DFT results

monoclinic HfO2(010) sandwiched between TiN(001) electrodes with an excess of 7.5 O atoms/nm², Hf atom (bonded to 5 O at 2.03 to 2.27 Å and 1 N at 2.05 Å; bonded to the added N; 3.0 Å into the monoclinic HfO2(010) from the electrode's outer plane) at N on O's site (1.5 Å into the monoclinic HfO2(010) from the electrode's outer plane) in a stack by r2SCAN ΔSCF (remark: atoms' shifts narrowly missed their lab check; one small model of the interface; includes a wider rearrangement of the stack; the shift's zero is unsure by a few tenths of an eV; the frozen core made Hf's shifts 21% too large in test molecules) => Hf 4f binding energy shift referenced to the average in defect-free monoclinic HfO2(010) at 3–5.5 Å from the metal -0.41 eV
alpha-Al2O3 [R-3c], hafnium–gallium defect pair (Hf_Al–Ga_Al), charge -1, atom: Hf with 6 O at 2.03 to 2.17 Å and 1 Ga at 2.52 Å, part of the defect by PBEsol ΔSCF on r2SCAN geometries (remark: such values missed their lab check, which had only other elements; the frozen core may make Hf's shifts 10 to 20% too large) => Hf 4f binding energy minus that of hafnium substituting for aluminum in charge state +1 -2.69 eV
bilayer of a-HfO2 on top of a-SiO2, Hf atom (bonded to 6 O at 2.03 to 2.22 Å; 4.9 Å from the defect's centre; 3.2 Å into the amorphous HfO2 from the interface) at interstitial O (charge 0; 0.7 Å into the amorphous SiO2 from the interface) in a stack by PBEsol ΔSCF on HSE06 geometries (remark: atoms' shifts narrowly missed their lab check; one small model of the interface; includes a wider rearrangement of the stack; atoms move off their sites; the frozen core made Hf's shifts 21% too large in test molecules) => Hf 4f chemical shift relative to the same atom in the absence of the defect -0.04 eV, Hf 4f initial-state shift referenced to the same atom without the defect -0.04 eV, final-state contribution to the Hf 4f core-level shift relative to the same atom without the defect 0.00 eV
monoclinic HfO2(001) between TaN(001) electrodes, Hf atom (bonded to 4 O at 1.94 to 2.16 Å and 1 N at 2.02 Å; 2.0 Å from the defect's centre; 2.9 Å into the monoclinic HfO2(001) from the electrode's outer plane) at an O vacancy (2.0 Å into the monoclinic HfO2(001) from the electrode's outer plane) in a stack by r2SCAN ΔSCF (remark: atoms' shifts narrowly missed their lab check; one small model of the interface; the stack has a lower, rebuilt form; atoms move off their sites; without the defect, a final state screened by an electron from the metal, up to 1 eV under the poorly screened one; a final state screened by an electron from the metal, up to 1 eV under the poorly screened one; the frozen core made Hf's shifts 21% too large in test molecules) => Hf 4f chemical shift relative to the same atom in the absence of the defect -0.19 eV